According to r2SCAN, a defect pair of substitutional La on the Hf site and substitutional N on the O site (LaHf–NO) in orthorhombic hafnium dioxide in Pca21 (charge +1, at a 3-fold site of O, C1 symmetry, atom: the defect's N, with 1 O, 3 Hf and 1 La as neighbours) has an Einstein frequency along the stiffest axis (all other atoms fixed) of 780 1/cm, an Einstein wavenumber along the intermediate principal axis (all other atoms fixed) of 607 1/cm and a single-atom vibrational frequency in the softest direction with all other atoms frozen of 349 1/cm.
At the BEEF-vdW on rev-vdW-DF2 geometries level, an ordered monolayer of the aminosilane C10H12F5NSi (O-H* + R-SiMe2(NMe2) → O-SiMe2R* + HNMe2, R = pentafluorophenyl) on α-quartz SiO2(0001) surface with a geminal silanol density of 9.7 nm⁻² (molecular coverage 2.44 nm⁻², 2 per periodic cell) (remark: not checked against measurements) shows an energy change per molecule on reaction of the gas with the uncoated surface (negative if energy is released) of -0.42 eV.